DFT results

Hg2PdCu3 in P-3m1
functional: DFT (PBEsol)
cell volume per atom: 15 Å³/atom

TaAsSe in Pbcm
functional: SevenNet-0 (machine-learned potential)
cell volume per atom: 19 Å³/atom